DFT results

the gas-phase insertion SiCl(CH3)3 + SiHCl → CH3SiHClSiCl(CH3)CH3 / transition-state theory with Eckart tunneling on PW6B95-D3(BJ)//ωB97X-D3(BJ) (remark: the same calculation in ωB97M-V missed its lab check on rates; may be far slower at low pressure) / log10(k∞/cm³ molecule⁻¹ s⁻¹) at 100 °C: -22.6 / log10(k∞/cm³ molecule⁻¹ s⁻¹) at 200 °C: -21.0 / log10(k∞/cm³ molecule⁻¹ s⁻¹) at 300 °C: -19.9 / log10(k∞/cm³ molecule⁻¹ s⁻¹) at 400 °C: -19.2
Al [Fm-3m], substitutional-interstitial Mn-N pair (Mn on the Al site), 108-site supercell, pair separation 3.43 Å, 2 common host neighbors, N coordinated by 4 Al / RPBE on rescaled r2SCAN geometries (remark: not checked against measurements; may not be converged with the k-mesh) / pair binding energy (positive when binding is favorable): -0.079 eV
single Au adatom at a close-packed step on the Nb(110) surface / transition-state theory on PBEsol (remark: the same calculation in r2SCAN+rVV10 missed its lab check on barriers) / adatom jump rate per path on the terrace at 25 °C: 290000 s⁻¹ / adatom jump rate per path on the terrace at 100 °C: 5.8e+06 s⁻¹ / adatom jump rate per path on the terrace at 250 °C: 1.8e+08 s⁻¹ / adatom jump rate per path on the terrace at 400 °C: 1.2e+09 s⁻¹
SiC [P6_3mc], Si-site W at an a-type TED, 4H stacking, [0001] line with b = 1/3⟨11-20⟩, glide on (1-100), lowest-energy reconstruction found for the core, single defect per 10.1 Å length of dislocation / r²SCAN (remark: not checked against measurements) / charge transition level ε(+1/0) at the dislocation core, relative to the bulk VBM: 0.92 eV / charge transition level ε(0/-1) at the dislocation core, relative to the bulk VBM: 1.27 eV / Fermi level above the bulk VBM at which the defect in the bulk changes between charge states +2 and +1: 0.76 eV / Fermi level above the bulk VBM at which the defect in the bulk changes between charge states +1 and 0: 1.33 eV
amorphous In-Ga-Zn oxide (In:Ga:Zn = 1:2:1), Zn atom (with a share of the trapped electrons; neighbours O at 2.00, 2.06 and 2.16 Å; nearest metal Zn at 2.53 Å; 6.23 Å from the defect) at interstitial H (charge -1; as a hydroxyl; nearest metals Ga at 2.5 Å, In at 2.7 Å, In at 3.0 Å, Ga at 3.1 Å and Zn at 3.1 Å) / r²SCAN (remark: such values missed their lab check; a learned potential made the glass; it may ionize in a larger cell; metals trap two of the electrons, and in HSE06 such forms are almost never as stable as charge +1) / ⁶⁷Zn C_Q: 19.3 MHz / EFG asymmetry parameter η: 0.79
reaction 1/2 [Cu(Me-amd)]2(g) + 1/2 Al(CH3)3(g) → Cu(s) + 1/2 Al(Me-amd)(CH3)2(g) + 1/2 HMe-amd(g) + 1/4 C2H4(g), HMe-amd: N,N'-dimethylacetamidine, Me-amd: N,N'-dimethylacetamidinate / ωB97M-V with measured sublimation enthalpies (remark: this method missed its lab check) / reaction enthalpy at 298 K: -1.09 eV
GaSb [F-43m], interstitial beryllium at the 90° Shockley partial with an gallium core, Burgers vector 1/6⟨112⟩, line along ⟨110⟩, glide plane (111), core structure: glide set, with the double-period reconstruction, one defect per 17.3 Å of line / dielectric-dependent r2SCAN hybrid on r2SCAN geometries (remark: the same calculation in r2SCAN missed its lab check in Si; the core shifts or is rebuilt, so it depends on the defects' spacing; an electronic state is unsure) / Eb to the dislocation (q = 0, Eb > 0 attractive): 0.61 eV
Ge vacancy defect near the (001) Ge/Al2O3 interface, Ge side of interface 1 (upper Ge(001) face adjoining Al2O3), depth 3.3 Å, site with 4 Ge neighbors / HSE (remark: one site in one model; the defect moves or rebonds away from this site; its rebonding leaves an atom further out short of a bond; a charge may be bound only by the small cell; this method missed its lab check) / isotropic 73Ge hyperfine splitting constant of the atom bearing the most spin density, in the -1 charge state: -272.8 MHz
CHCHCHCHCH_ads → CHCHCHCHC_ads + H_ads on silicon-terminated Mo5Si3(110) / rev-vdW-DF2 / d(C–H) at the transition state for the bond being cleaved: 1.73 Å / magnitude of the TS imaginary frequency with the slab atoms held fixed: 699 cm^-1 / q_ads(TS), net Bader charge: -2.51 e / zero-point energy contribution to the forward activation barrier: -0.13 eV
CCF2* dissociation to CCF* + F* at the (100) surface of iridium / optB88-vdW//rev-vdW-DF2 (remark: not checked against measurements) / reaction energy for separately adsorbed reactants and products: -0.33 eV
clean (1-102) face of α-phase Al2O3, etch step *Al + *OH + HCl(g) → *Al-Cl + H2O(g) (HCl turning OH into H2O; once the site has reacted with 1 HCl), 1.22 nm² surface cell / HSE06-D3(BJ)//r2SCAN+rVV10 (remark: not checked against measurements) / energy of adsorption before reaction (negative = favourable): -0.61 eV / reaction energy ΔEr (free reactants → free products): 0.81 eV / energy of the adsorbed products relative to the separated reactants: -0.45 eV
Zn2SnO4 (P4122) with 25% Ta substitution for Sn (3.1×10²¹ cm⁻³), periodic neutral impurities, r2SCAN lattice of the undoped host / r²SCAN (remark: the same calculation in HSE06 missed its lab check) / change in the electron optical mass on including SOC (rigid bands of the undoped host filled with as many electrons): 0.0 %
ScAl [Pm-3m], dissolved Si, rich limits set by the pure elements or spontaneous vacancies, ignoring other compounds / RPBE on r2SCAN geometries (remark: the same calculation in r2SCAN missed its lab check; this route is in doubt) / equilibrium activation energy Q for diffusion via Al vacancies in the Sc-rich limit, measured from its lowest-energy site: 2.56 eV / equilibrium activation energy for diffusion by the Al vacancy mechanism, relative to its most stable site (Al-rich limit): 3.43 eV
an extra Sn atom in amorphous SiO2 with one OH group to six Si, charge +2, mean over cells' lowest sites / r²SCAN (remark: the glass is a bond-switching model) / Bader effective charge of Sn, positive for electron loss: 1.59 e / M_tot: 0.0 Bohr magnetons
the reaction SiCl3F* → SiCl2F* + Cl* on Si-terminated HfSi(210) (axes b < c < a) / rev-vdW-DF2 (remark: not checked against measurements) / reaction energy for separately adsorbed reactants and products: -2.15 eV
Ge(100)-(2×1), with one F on each dimer atom, etch step (*Ge)2GeF2 + Br2(g) → (*Ge)GeBrF2 + *GeBr (Br2 breaking the Ge-Ge back bond; once the site has reacted with 1 F2), 1.28 nm² cell / RPBE//r2SCAN+rVV10 (remark: not checked against measurements) / energy of adsorption before reaction (negative = favourable): 0.47 eV / ΔE_rxn from isolated reactants to product: 0.05 eV / relative energy of the product at the best site found (separated reactants as zero): -0.47 eV
one H atom on free-standing graphene with a divacancy rebuilt as three pentagons and three heptagons / RPBE-D3(0) on r2SCAN+rVV10 geometries (remark: barely checked against measurements) / atomic binding energy at the strongest binding site (free-atom reference, exothermic positive): 2.49 eV / E(adsorbed) − E(sheet) − ½E(H2), deepest site: -0.21 eV / lowest-energy-site energy relative to adsorption on the pristine layer: -1.66 eV
gas-phase reaction [La(OMe)3]2 → 2 La(OMe)3 / a collision-limit estimate on r2SCAN-D4//PBE0-D3(BJ) (remark: not checked against measurements) / log10 k∞ (s⁻¹), upper bound, 200 °C: -2.6 / log10 k∞ (s⁻¹), upper bound, 300 °C: 1.2
cubic Sc2O3 [Ia-3], Re on Sc's site, on the 8a site with 6 O neighbours at a mean 2.12 Å / r2SCAN with HSE06 band edges (remark: such peaks were too low in GaN) / free-to-bound emission peak (radiative electron capture, initial q = +2): 2.57 eV
amorphous Ga2O3, Ga atom (neighbours O at 1.82, 1.85 and 1.87 Å; H at 1.54 Å; nearest metal Ga at 3.08 Å; 1.54 Å from the defect) at an O vacancy holding one H (charge +1; as H on metal; the missing O was bonded to 3 Ga; nearest metals Ga at 1.8 Å, Ga at 2.1 Å, Ga at 2.4 Å, Ga at 3.2 Å and Ga at 3.5 Å) / HSE06 ΔSCF on r2SCAN geometries (remark: not checked against measurements; a learned potential made the glass; without the cell's charged background, about 0.2 eV higher per unit of positive charge) / Ga 2p core-level shift (CLS) from the mean Ga binding energy in the pristine film: -0.02 eV
diamond cubic Si [Fd-3m], Al_{Si}-Te_{Si} complex, charge 0, spin 1/2, about C3v symmetry, nucleus: Si with 4 Si at 2.35 to 2.36 Å, 5.76 Å from the atom with the most spin, mean of 6 alike / HSE (remark: the cell is far too small for this state; the isotropic part lacks core polarization) / eigenvalue of A(²⁹Si) closest to zero: -21.0 MHz / intermediate-magnitude principal value of the ²⁹Si hyperfine tensor: -21.1 MHz / largest-magnitude principal value of the ²⁹Si hyperfine tensor: -22.1 MHz
monoclinic HfO2, Al_{Hf}-Ti_{Hf} complex, charge 0, spin 1/2, about C1 symmetry, nucleus: O with 1 Ti at 1.89 Å and 2 Hf at 2.12 to 2.21 Å, 2.65 Å from the atom with the most spin / DD-PBE0 on HSE06 geometries (remark: a lower, rearranged state exists; the sign means little, as η is near 1) / eQV_zz/h at the ¹⁷O nucleus: 1.96 MHz
TaI5(ads) on Al3Ta(110) (Al-term., 5.0 C2H5/nm² preadsorbed), surface cell area 1.4 nm² / rev-vdW-DF2 (remark: this method missed its lab check on clean surfaces) / surface binding energy of the adsorbate, Eb (negative if bound): -0.65 eV
Y-substituted wurtzite Al0.67Sc0.33N (16.7% cation-site substitution), +2% biaxially strained (0001) film, disorder represented by a single Al24Sc16Y8N48 SQS, concerted polarization flip through the flat-layered hexagonal structure / r2SCAN+rVV10 / cell volume per cation at the saddle point: 23.78 Å3 / axial ratio c/a at the transition state: 1.312 / calculated bandgap energy (at the transition state): 1.35 eV
interstitial H in amorphous In-Ge oxide (In:Ge = 5:1), 155-atom sample no. 5 / HSE06 (relaxed in HSE06) + transition-state theory with r2SCAN prefactors (remark: a learned potential made the glass; the activation energy is too high, to judge by measurements on In-Ga-Zn oxides) / Ea of defect diffusion in charge state +1, 100–400 °C: 1.15 eV / log10 D0 (cm²/s), q = +1, 100–400 °C: -2.2
amorphous In-Ga oxide (In:Ga = 1:2), O atom (bonded to 1 In and 2 Ga; 2.56 Å from the defect) at an O vacancy holding one H (charge -1; as H on metal; the missing O was bonded to 1 In and 2 Ga; nearest metals Ga at 1.6 Å, In at 1.7 Å, Ga at 2.1 Å, Ga at 3.2 Å and Ga at 3.8 Å) / r²SCAN (remark: not checked against measurements; a learned potential made the glass; metals trap two of the electrons, and in HSE06 such forms are almost never as stable as charge +1; without the cell's charged background, about 0.2 eV higher per unit of positive charge; with the core hole its sign may differ) / initial-state O 1s core-level binding energy shift relative to the O average in the defect-free film: -0.38 eV / initial-state contribution to the O 1s binding energy shift, referenced to the same atom with no defect present: -0.23 eV
a-Al2O3/a-InGaZnO4 stack, Ga atom (bonded to 5 O at 1.91 to 2.01 Å; 3.7 Å from the defect's centre; 0.6 Å into the amorphous InGaZnO4 from the interface) at a Ga vacancy with added 2 H (charge -1; 2.3 Å into the amorphous InGaZnO4 from the interface) in a stack / HSE (remark: one small model of the interface; includes a wider rearrangement of the stack; an unsure alignment; the passivant doesn't stay bonded at the defect) / IAO partial charge on Ga in the ground state: 1.03 e
regular Si-O bond near the interface of SiO2 on the polar faces of Al0.25Ga0.75N, 1.4 Å into the amorphous SiO2 from interface 2, the N face, (000-1), of Al0.25Ga0.75N against SiO2, total charge 0, reaction: Si-O + H2 → Si-H + H-O / r2SCAN+rVV10 (remark: one path at one site in one model; the bonds that change differ from those named; the products have a lower arrangement; not checked against measurements) / Ea,rev: 1.12 eV
Si-O acid hydrolysis of Si(OH)2F-OH by H3O⁺(aq), 1 M etchant, 3 more waters treated explicitly, associative channel / ωB97M-V/SMD//B3LYP-D4 (remark: this method missed its lab check; probably too high, as the hydronium must stay beside the bond) / gas-phase ΔEel part of the activation Gibbs energy at 25 °C: -31.7 kJ mol⁻¹ / solvation contribution to the Gibbs free energy of activation (implicit solvent, 25 °C): 17.7 kJ mol⁻¹ / ΔZPVE term in ΔG‡ (25 °C): 17.3 kJ mol⁻¹ / ΔH_therm contribution to ΔG‡(25 °C): -6.3 kJ mol⁻¹ / entropic contribution (−TΔS‡) to the Gibbs free energy of activation at 25 °C: 65.2 kJ mol⁻¹
Ta2Si [I4/mcm], freestanding NW (wire axis ∥ [001], D = 0.49 nm), 6 atoms/cell, cell formula Ta4Si2, 300 K, I ∥ wire axis / RPBE on rescaled r2SCAN geometries (remark: not checked against measurements; very sensitive to the Fermi level; run without spin, though it may be magnetic) / ballistic Landauer conductance at μ − EF = -0.2 eV: 1.95 G₀ / ballistic Landauer conductance at μ − EF = -0.1 eV: 2.30 G₀ / ballistic Landauer conductance at μ − EF = +0.1 eV: 1.17 G₀ / ballistic Landauer conductance at μ − EF = +0.2 eV: 2.75 G₀
the reaction NO* → N* + O* on Al-terminated NiAl(100) / optB88-vdW//rev-vdW-DF2 (remark: the same calculation in rev-vdW-DF2 missed its lab check) / activation barrier relative to the adsorbed reactant: 0.01 eV
B1-phase AlN with Sr occupying 8.33% and Ge occupying 8.33% of cation sites, relaxed lattice parameters and positions (zero stress), one Al40Sr4Ge4N48 SQS, no configurational averaging / GGA-PBEsol (remark: the same calculation in r2SCAN+rVV10 missed its lab check) / energy relative to the wurtzite phase: 356.4 meV per formula unit